Computed values

compound, space group, theory, remark, maximum zone-center phonon frequency (no LO-TO splitting) [cm-1]
Ga8Sn, I4/mmm, SevenNet-0 (machine-learned potential), without LO-TO splitting, 116
WRu2Zn, P4/mmm, MACE-MPA-0 (machine-learned potential), without LO-TO splitting, 213
FeNi5, P4/mmm, DFT (PBEsol), without LO-TO splitting, 298
MoFeRhNi, I-4m2, PET-OMat-S (machine-learned potential), without LO-TO splitting, 246